First-principles data

Within r2SCAN, Bi2GaO6 (P42/mnm) is found to have a difference in %R between polarizations (λ = 633 nm) of 2 points, an imaginary part of the interband dielectric function averaged over 800–2500 nm of 1.0, an average C_abs/V of a small sphere in water (λ = 700–1350 nm) of 11.8 μm² per μm³ and an average C_abs/V of a small sphere in water (λ = 400–700 nm) of 4.7 μm² per μm³.
Within PBEsol, Li19Cu2Zn3Si8 (No. 81) (wavelength: 633, thickness: 10) is found to have a difference in %R between polarizations (λ = 633 nm) of 0 points, an average C_abs/V of a small sphere in water (λ = 400–700 nm) of 6.9 μm² per μm³, an average C_abs/V of a small sphere in water (λ = 700–1350 nm) of 20.9 μm² per μm³ and an imaginary part of the interband dielectric function averaged over 800–2500 nm of 9.5.
In6SnO7(OH)7 (No. 1) (wavelength: 633, thickness: 10) was studied in r2SCAN, where its difference in %R between polarizations (λ = 633 nm) equals 2 points, its average C_abs/V of a small sphere in water (λ = 400–700 nm) equals 0.8 μm² per μm³, its average C_abs/V of a small sphere in water (λ = 700–1350 nm) equals 24.7 μm² per μm³ and its imaginary part of the interband dielectric function averaged over 800–2500 nm equals 0.6.
Zn4Sn3TaN8 (No. 8) (wavelength: 633, thickness: 10) was studied in r2SCAN, where its difference in %R between polarizations (λ = 633 nm) equals 3 points.
Within r2SCAN, Ti4N5 (No. 87) is found to have a difference in %R between polarizations (λ = 633 nm) of 6 points and a red-green coordinate a* minus yellow-blue coordinate b* of -8.0.
MgHf3S6 (No. 12) (wavelength: 633, thickness: 10) was studied in r2SCAN+rVV10, where its difference in %R between polarizations (λ = 633 nm) equals 14 points.